Calculated properties

When a Ca_Au center in fcc Au (3.7% Ca substitution) is calculated with PBEsol, the DOS near EF (about ±0.4 eV) is 0.307 states/eV per atom.
When Pt₂BiSe₃ in No. 166 is calculated with LDA, the DOS near EF (about ±0.4 eV) is 0.443 states/eV per atom.
When a neutral Oᵢ center in Hf₅C₄N in No. 12 (30-atom supercell) is calculated with PBEsol, the DOS near EF (about ±0.4 eV) is 0.167 states/eV per atom.
When Sr2Cu4ZnSi3 in C222 is calculated with PBEsol, the DOS near EF (about ±0.4 eV) is 0.402 states/eV per atom.
When layered perovskite Sr₂MoO₄ is calculated with PBEsol, the DOS near EF (about ±0.4 eV) is 0.361 states/eV per atom.
We ran r2SCAN on V₇Fe₆ in No. 166 (remark: doubtful) and found that its DOS near EF (about ±0.4 eV) is 0.929 states/eV per atom, its spin polarization near EF is 8.56 %, its VRH shear modulus G is 96.05 GPa, its Hill Young's modulus EH is 244.7 GPa, its single-crystal elastic constant C11 is 353.5 GPa and its single-crystal elastic constant C12 is 127.0 GPa.
When HfMnPd₁₄ in No. 123 is calculated with PBEsol, the DOS near EF (about ±0.4 eV) is 1.070 states/eV per atom, the spin polarization near EF is -0.51 % and the maximum local spin moment is 3.915 μB.
When Si substituting for Al in InGaAlSb3 in Amm2 (1 in 4) is calculated with MVS, the DOS near EF (about ±0.4 eV) is 0.293 states/eV per atom.
When Ge substituting for In in antiperovskite Sc3InN in Pm-3m (1 in 7) is calculated with r2SCAN, the DOS near EF (about ±0.4 eV) is 0.471 states/eV per atom.
When BaAg₂GaSn in No. 129 is calculated with HSEsol, the DOS near EF (about ±0.4 eV) is 0.403 states/eV per atom.
We ran r2SCAN+D3(BJ)-ATM on a Ge_Si center (site 2 of 2) in Ti₅Si₄ in No. 92 (1 out of 16) and found that its DOS near EF (about ±0.4 eV) is 0.588 states/eV per atom.
We ran r2SCAN on a B_C center in HfRu₃C in No. 221 (1 out of 8) and found that its DOS near EF (about ±0.4 eV) is 0.299 states/eV per atom.
We ran optB88-vdW on S substituting for Se (site 5 of 5) in SnPt4Se10 in P-3m1 (10% S) and found that its DOS near EF (about ±0.4 eV) is 0.186 states/eV per atom.
When a C_N center (site 4 of 5) in Ga₅AlN₅P in No. 8 (20% C substitution) is calculated with PBEsol, the DOS near EF (about ±0.4 eV) is 0.086 states/eV per atom.
When a neutral In_Sn center in SnIn₂GeP₄ in No. 42 (32-atom supercell) is calculated with PBEsol, the DOS near EF (about ±0.4 eV) is 0.184 states/eV per atom.
We ran PBEsol on a neutral Vac_Pd center (14-fold site) in Y₂Pd₆B in No. 123 (36-atom supercell) and found that its DOS near EF (about ±0.4 eV) is 0.278 states/eV per atom.
When Ca3Au2AgIn3 in P31m is calculated with PBEsol, the DOS near EF (about ±0.4 eV) is 0.522 states/eV per atom.
We ran HSE06 on NbWSe3Te in P3m1 and found that its DOS near EF (about ±0.4 eV) is 0.397 states/eV per atom.
When PdNi₃Se₆ in No. 146 is calculated with HSE06, the DOS near EF (about ±0.4 eV) is 0.425 states/eV per atom.
We ran N12 on Rh₂Sb(100) surface in No. 62 (film 5.7 angstroms in thickness) and found that its DOS near EF (about ±0.4 eV) is 1.035 states/eV per atom.
We ran rev-vdW-DF2 on a neutral Vac_Co center in SrLaCoH₆ in No. 216 (36-atom supercell) and found that its DOS near EF (about ±0.4 eV) is 0.301 states/eV per atom, its spin polarization near EF is 1.17 % and its maximum local spin moment is 0.080 μB.
When a neutral Tl_Pd center in TlPdF₃ in No. 221 (40-atom supercell) is calculated with WC, the DOS near EF (about ±0.4 eV) is 0.225 states/eV per atom.
When Hf₄ZnN₂ in No. 11 is calculated with SCAN+rVV10, the DOS near EF (about ±0.4 eV) is 0.304 states/eV per atom.
We ran rSCAN on a neutral Ru vacancy in Sc3Ru2IrAl3 in P-62m (27-atom cell) and found that its DOS near EF (about ±0.4 eV) is 0.633 states/eV per atom.
When K₂NaPb₂Cl₈ in No. 2 is calculated with r2SCAN, the DOS near EF (about ±0.4 eV) is 0.271 states/eV per atom and the enthalpy of mixing ΔH_mix from the P1̄ end members K₃Pb₂Cl₈ and Na₃Pb₂Cl₈ is -2.039 meV atom⁻¹.
When Ti substituting for Zr (site 1 of 2) in HfZr4C5 in C2/m (1 in 12) is calculated with HSE06, the DOS near EF (about ±0.4 eV) is 0.107 states/eV per atom.
When UCo₃ in No. 12 is calculated with SCAN+rVV10, the DOS near EF (about ±0.4 eV) is 1.453 states/eV per atom.
We ran PBEsol on a neutral Co_Mg center in MgTaRuCo in No. 216 (32-atom supercell) and found that its DOS near EF (about ±0.4 eV) is 0.452 states/eV per atom, its spin polarization near EF is -18.14 %, its total magnetic moment per cell is 2.928 μB and its maximum local spin moment is 1.763 μB.
When In6GaBi in P4/mmm is calculated with HSE06, the DOS near EF (about ±0.4 eV) is 0.408 states/eV per atom.
When WGe₂ in No. 139 is calculated with PBEsol, the DOS near EF (about ±0.4 eV) is 0.274 states/eV per atom.
We ran MS-PBEl on HfCoAl in No. 157 and found that its DOS near EF (about ±0.4 eV) is 0.679 states/eV per atom.
We ran HSE06 on Si substituting for Sn (site 2 of 3) in Sn3Ge11 in R3m (1 in 9) and found that its DOS near EF (about ±0.4 eV) is 0.027 states/eV per atom.